Mn2CoGa (F-43m) (+2.4% biaxial strain in the (111) plane, other dimensions held) was studied in r2SCAN (remark: without LO-TO splitting), where its highest-frequency Γ mode without LO–TO splitting equals 273 1/cm. columbium carbide (No. 63) was studied in HSE06 (remark: without LO-TO splitting), where its highest-frequency Γ mode without LO–TO splitting equals 606 1/cm. Within r2SCAN, aluminum orthotantalate (No. 216) (remark: without LO-TO splitting) is found to have a highest-frequency Γ mode without LO–TO splitting of 1067 1/cm. Rh3V (No. 221) (+1.2% [001] uniaxial strain) was studied in PBEsol (remark: without LO-TO splitting), where its highest-frequency Γ mode without LO–TO splitting equals 233 1/cm. Ba2RuTlO6 (Fm-3m) was studied in optB88-vdW (remark: not the ground state; without LO-TO splitting), where its highest-frequency Γ mode without LO–TO splitting equals 677 1/cm. Within r2SCAN, Ga3AlBP5 (R3m) (-2.25% uniaxial strain along [11-20], other dimensions held) (remark: without LO-TO splitting) is found to have a highest-frequency Γ mode without LO–TO splitting of 715 1/cm. copper(I) tetracyanoborate (No. 215) (biaxially strained by +2.4% in the (111) plane, cell otherwise fixed) was studied in r2SCAN (remark: without LO-TO splitting), where its highest-frequency Γ mode without LO–TO splitting equals 2284 1/cm. CN3Zr4 (No. 166) (external pressure of 6 GPa) was studied in r2SCAN (remark: without LO-TO splitting), where its highest-frequency Γ mode without LO–TO splitting equals 612 1/cm. Within vdW-DF-cx, nickel(IV) oxide (No. 186) (+0.75% biaxial strain parallel to (0001)) (remark: doubtful: it relaxed to a cell whose proportions differ from the given one's by over 8%; without LO-TO splitting) is found to have a highest-frequency Γ mode without LO–TO splitting of 651 1/cm. Within r2SCAN+D3(BJ), ordered Cs0.25K0.75H (No. 139) (+2.4% biaxial strain parallel to (001)) (remark: without LO-TO splitting) is found to have a highest-frequency Γ mode without LO–TO splitting of 736 1/cm. Within PBEsol, Ir3Mo4Pt (No. 35) (remark: without LO-TO splitting) is found to have a highest-frequency Γ mode without LO–TO splitting of 233 1/cm. Within SevenNet-l3i5 (machine-learned potential), Ga2PdRh3 (No. 10) (remark: without LO-TO splitting) is found to have a highest-frequency Γ mode without LO–TO splitting of 230 1/cm.